| Formula | Space group | Case | Functional | Remark | ΔE_sub [eV] |
|---|---|---|---|---|---|
| Cd6S5Se | #164 | substitutional P impurity at the S site (site 2 of 3), 1 in 15 | PBE+D3 | doubtful: it includes the strain energy of another functional's geometry | 2.1 |
| Si3C | #115 | substitutional P impurity at the C site, 1 in 8 | PBE | - | -1.1 |
| NaCl-type scandium monophosphide | - | substitutional Zr impurity at the Sc site, 1 in 16 | SevenNet-0 (machine-learned potential) | - | 0.2 |
| MgHfB4 | #47 | substitutional Cd impurity at the Mg site, 1 in 4 | PBE | doubtful: it includes the strain energy of another functional's geometry | 2.4 |